Formula	Space group	Functional	Result
L21 ScPd₂Al	-	r2SCAN	Re ε_r at 633 nm wavelength -5.6; optical dielectric constant (imaginary part, 633 nm) 5.6
La2Ru3Ge	R-3m	r2SCAN	imaginary dielectric function ε_2 (interband only) at 0.5 eV 74; imaginary dielectric function ε_2 (interband only) at 0.75 eV 66; imaginary dielectric function ε_2 (interband only) at 1 eV 58; imaginary dielectric function ε_2 (interband only) at 1.25 eV 44; imaginary dielectric function ε_2 (interband only) at 1.5 eV 39; imaginary dielectric function ε_2 (interband only) at 2 eV 21
tetragonal ordered Sr₀.₂₅Ca₀.₇₅Sn₃	P4/mmm, tetragonal	r2SCAN	DOS at E_F with SOC 0.26 per eV per atom
Sr3Ag2Si4	C2/m	r2SCAN	unscreened plasma frequency 3.04 eV; rms electron group velocity at E_F 4.48 ×10⁵ m/s; ρ_0λ product 27.0 ×10⁻¹⁶ Ω m²; lowest free-carrier plasma energy 1.66 eV; maximum plasma energy ħω_p 4.22 eV; ρλ along the most favorable axis 15.5 ×10⁻¹⁶ Ω m²